Task: estimate the BEEF-vdW on rev-vdW-DF2 geometries result for an ordered monolayer of the thiol C4H10S (R-SH → RS* + ½ H2, R = butyl) on clean Cu(111) (2-molecule cell, 5.21 molecules/nm²) (remark: not checked against measurements).
Answer: bare-surface work function Φ_0 4.99 eV